Calculated properties

Within transition-state theory on HSE06-D3(BJ)//r²SCAN+rVV10, the reaction [C4H9O3P]H* + Mo(NtBu)2(NMe2)2 → [C4H9O3P]Mo(NtBu)2(NMe2)* + HNMe2 (Mo(NtBu)2(NMe2)2 = bis(tert-butylimido)bis(dimethylamido)molybdenum) at a full inhibitor layer of butylphosphonic acid (bound by BuPO3H2 + OH* → PC4H10O3* + H2O; 3.4 per nm²), less one molecule per cell, on amorphous SiO2 with 4.1 OH per nm² (1.45 nm² cell, gas at 10 Pa) (remark: not checked against measurements; a chelated product may be lower; one patch of a glass that a learned potential made; the slab has a lower form; with estimated vibrations) is found to have an Arrhenius-form activation energy for release of the gaseous product from the surface at 250 °C of 1.09 eV and a log10 of the rate coefficient for desorption of the gaseous product in s⁻¹ at 250 °C of 9.0.